Computed values

Compound	Space group	System	Method	Result
(10-11)-oriented 2H-silver gallate surface	-	top layer a half-occupied layer of Ga, then O	r²SCAN	displacement of surface gallium atoms away from the middle of the slab -0.53 Å
HfRh4Zn2Si	P4/mmm	(112) surface, ending in 2 Rh over HfZn2Si	r²SCAN	displacement of surface rhodium atoms away from the middle of the slab -0.10 Å